Calculated properties

Compound & Symmetry & experimental value & Functional & Remark & Formation energy [eV atom⁻¹] \\
\hline
LaTiNO2 & Pmma & - & r2SCAN & - & -3.02 \\
In2O3 (indium(III) oxide) & Pnma & In2O3 (Ia-3): formation enthalpy = -930.9 kJ/mol (298 K) & r2SCAN & doubtful: it includes the strain energy of another functional's geometry & -1.64 \\
InGaPSb & Pmm2 & - & r2SCAN & doubtful: it includes the strain energy of another functional's geometry & -0.25 \\
Ba2SnTiO6 & Fm-3m & - & PBEsol & - & -2.81 \\
wurtzite gallium arsenide & P63mc & GaAs (F-43m): formation enthalpy = -71 kJ/mol, or -0.368 eV/atom (298 K) & rSCAN & - & -0.45 \\
Ni2NCl & P3m1 & - & AM05 & - & 0.02 \\
In6WO12 & R-3 & - & PBEsol & - & -1.78 \\
Hg6S3Se2Te & P3m1 & - & PBE & doubtful & -0.13 \\
ZrNbNi2 & Pm & - & LDA & doubtful: it includes the strain energy of another functional's geometry & -0.30 \\
YLaO3 & P3m1 & - & r2SCAN & - & -3.79 \\
GaAl3P3As & Pmm2 & - & MACE-MPA-0 (machine-learned potential) & - & -0.54 \\
MgTaNbO6 & P-421m & - & PBE & doubtful: it includes the strain energy of another functional's geometry & -2.74 \\
SbGaAs2 & Pm & - & RPBE+D3 & doubtful: it includes the strain energy of another functional's geometry & -0.02 \\
ScInGa2O6 & Cm & - & PBEsol & - & -2.20 \\
HfWN2 & P-3m1 & - & BLYP & doubtful: it includes the strain energy of another functional's geometry & -0.65 \\
MnPtNi6 & Fm-3m & - & SevenNet-0 (machine-learned potential) & - & -0.06 \\